r2SCAN+rVV10 predicts that magnesium-doped Hf$_{0.5}$Zr$_{0.5}$O$_{2}$, monoclinic P21/c polymorph, 6.25% cation-site substitution, 3.12% of O sites vacant as compensation (coherent with the (111) plane of the polar phase at -2% biaxial strain, in its own most stable orientation, one SQS supercell (Hf$_{15}$Zr$_{15}$Mg$_{2}$O$_{62}$)) (remark: the monoclinic phase is strongly distorted) has an effective coordination number of Mg of 5.2, a mean bond length of Mg of 2.083 Å, an effective coordination number of Hf of 6.3, a mean bond length of Hf of 2.110 Å, an effective coordination number of Zr of 6.4 and a mean bond length of Zr of 2.128 Å.